Ge, B–N defect pair (B(Ge)–N(Ge)), trigonal C_3v center with net charge 0, cell parameters taken from experiment
functional: DFT (r2SCAN)
⟨d(N–Ge)⟩ (defect N, 3 neighbors, 64-site cell, 1 k-point): 1.964 Å
⟨d(B–Ge)⟩ (defect B, 3 neighbors, 64-site cell, 1 k-point): 2.076 Å
total spin moment m_spin: 0 Bohr magnetons